{"compound": "LiCaMg2", "space_group": "No. 123", "method": "PBE", "remark": "doubtful", "near-Fermi-level density of states (DOS, window half-width ≈ 0.2 eV) [states/eV per atom]": 0.561}
{"compound": "HfSn2Se6", "space_group": "No. 12", "method": "PBE+D3(BJ)", "mean atomic volume [Å^3/atom]": 25.4}
{"compound": "Mg4ZnCdO6", "space_group": "No. 12", "method": "PBE", "remark": "doubtful: it includes the strain energy of another functional's geometry", "heat of formation [eV/atom]": -2.06}
{"compound": "Pb2CGe(11-20) surface", "space_group": "No. 160", "system": "4.0 Å film", "method": "PBEsol", "electron affinity χ [eV]": 3.99}
{"compound": "ThB6(311) surface", "space_group": "No. 221", "system": "4.9 Å film", "method": "r2SCAN", "work function Φ [eV]": 4.25, "expt.": "ThB6 (Pm-3m): work function = 2.92 eV (Richardson plot, thermionic emission)"}
{"compound": "rock-salt HoBi", "method": "PBEsol", "remark": "doubtful", "near-Fermi-level density of states (DOS, window half-width ≈ 0.2 eV) [states/eV per atom]": 2.719, "DOS spin polarization near E_F [%]": -87.09}
{"compound": "PtPdSi2(100) surface", "space_group": "No. 31", "system": "7.1 Å film", "method": "PBE", "remark": "doubtful: it includes the strain energy of another functional's geometry", "surface energy per unit area [J/m^2]": 1.58}
{"compound": "ordered Cd0.5Zn0.5S(11-20) surface", "space_group": "No. 160", "system": "6.0 Å film", "method": "WC", "remark": "doubtful: it includes the strain energy of another functional's geometry", "surface energy per unit area [J/m^2]": 0.51}
{"compound": "beta-ThNi2P2(100) surface", "system": "10.2 Å film", "method": "PBEsol", "near-Fermi-level density of states (DOS, window half-width ≈ 0.2 eV) [states/eV per atom]": 0.533}
{"compound": "NaLaZr2O6", "space_group": "No. 121", "method": "MACE-MPA-0+D3(BJ) (machine-learned potential)", "heat of formation [eV/atom]": -3.34}
{"compound": "TaMo", "system": "thin film exposing the (010) face, about 14 Å thick ({110} on the underlying cubic axes), with W for the outermost Ta", "method": "PBE", "work function Φ [eV]": 4.61}
{"compound": "CsSbO2(001) surface", "space_group": "No. 15", "system": "9.4 Å film", "method": "HSE06@PBE", "valence band maximum below the vacuum level [eV]": 5.13}
{"compound": "MgZn3Cd2O6", "space_group": "No. 8", "method": "PBE", "effective mass of electrons [m0]": 0.13}
{"compound": "TiTaSi4", "space_group": "No. 22", "method": "PBEsol", "near-Fermi-level density of states (DOS, window half-width ≈ 0.4 eV) [states/eV per atom]": 0.285}
{"compound": "AuCu3-type LaPb3", "method": "PET-OMat-S (machine-learned potential)", "G_Hill [GPa]": 17.79, "Young's modulus (Voigt–Reuss–Hill average) [GPa]": 47.06, "C11 [GPa]": 64.54, "C12 [GPa]": 34.15, "C44 [GPa]": 19.76, "VRH Poisson's ratio": 0.323}
{"compound": "InAl2As3", "space_group": "P3m1", "system": "(11-20) surface, 6.2 Å film", "method": "PBEsol", "valence band maximum below the vacuum level [eV]": 5.25}
{"compound": "Ba3AlAs3", "space_group": "No. 64", "system": "neutral As-site vacancy (next to 2 Al), 28-atom cell", "method": "HSE03", "remark": "doubtful", "net μ_spin per cell [μB]": 0.445, "largest local spin magnetic moment μ_spin [μB]": 0.015}
{"compound": "MoFePt2", "space_group": "No. 123", "method": "PBEsol", "v_L (polycrystal) [km s⁻¹]": 5.301, "polycrystalline transverse sound velocity [km s⁻¹]": 2.959, "Debye temperature Θ_D from the average sound velocity [K]": 405.5}
{"compound": "PtTe(11-20) surface", "space_group": "No. 166", "system": "4.0 Å film", "method": "WC", "remark": "doubtful: it includes the strain energy of another functional's geometry", "surface energy per unit area [J/m^2]": 0.98}
{"compound": "W4Mo3", "space_group": "No. 139", "system": "neutral W-site vacancy (next to 4 Mo and 4 W), 35-atom cell, W-rich", "method": "r²SCAN+SOC", "remark": "doubtful: it includes the strain energy of another functional's geometry", "defect formation energy [eV]": 3.43}
{"compound": "ordered WS1.5Se0.5", "space_group": "No. 6", "system": "freestanding sheet, 1 layer", "method": "rev-vdW-DF2", "theoretical band gap E_g [eV]": 1.87}
{"compound": "CuPt-ordered In2PAs", "space_group": "R3m", "system": "neutral In-on-P antisite, 28-atom cell, from the pure elements", "method": "r²SCAN+rVV10", "remark": "doubtful: it includes the strain energy of another functional's geometry", "defect formation energy [eV]": 2.53}
{"compound": "ordered Sn0.5Ge1.5SiN4", "space_group": "No. 6", "system": "neutral N-site vacancy (site 4 of 8), 28-atom cell, from the pure elements", "method": "vdW-DF2", "remark": "doubtful: it includes the strain energy of another functional's geometry", "defect formation energy [eV]": 3.18}
{"compound": "MgCd3Zn2O6", "space_group": "No. 156", "system": "Cu atom occupying a Zn lattice site (site 2 of 2), 16.7% Cu", "method": "r2SCAN", "theoretical ε(lowest unoccupied) − ε(highest occupied) [eV]": 0.000}